| Formula | Symmetry | Case | Theory | Hydrogen adsorption energy calculated with the RPBE functional [eV] |
|---|---|---|---|---|
| zinc-blende AlAs | F-43m | (110) surface | RPBE | 0.80 |
| HfMoN(001) | P4/nmm | slab: large | RPBE | 0.44 |